First-principles data

VMoPt14 intermetallic in P4/mmm, neutral vanadium antisite on the Pt site (site 5 of 5), 32 atoms per supercell by GGA-PBEsol -> density of states within about 0.4 eV of the Fermi level 0.971 states/eV per atom, spin polarisation near the Fermi level 6.69 %, net spin moment of the cell 0.878 μB, largest spin moment on one atom 0.513 μB